Compound & Case & Theory & Remark & Result \\
\hline
Cl-covered m-HfO2(-111) (terminal: 2.3 nm⁻², bridging: 6.9 nm⁻²) & reaction Cl* + MoF6 → F* + MoF5Cl, supercell area of 1.31 nm² & ωB97M-V//r²SCAN+rVV10 & r2SCAN+rVV10 missed its lab check on barriers; includes the strain of a crowded layer; the saddle covers only part of the step & activation barrier relative to the adsorbed state 0.79 eV; ΔE‡ relative to the separated reactants 0.46 eV \\
pristine TiN(100) & reaction RuCpEt(CO)2 → Ru(C5H5)Et(CO)* + CO* (RuCpEt(CO)2 = dicarbonyl(cyclopentadienyl)(ethyl)ruthenium) at a full inhibitor layer of acetic acid (bound by AcOH → C2H3O2* + ½ H2; 5.6 per nm²), less one molecule per cell,, supercell area of 1.78 nm² & rev-vdW-DF2//r²SCAN+rVV10 & not checked against measurements & ΔE‡ relative to the separated reactants 0.92 eV; activation barrier relative to the adsorbed state 1.95 eV; increase in TS energy caused by the inhibitor, relative to the uninhibited surface, each at its best site 1.11 eV; energy of the adsorbed products relative to the separated reactants 0.71 eV \\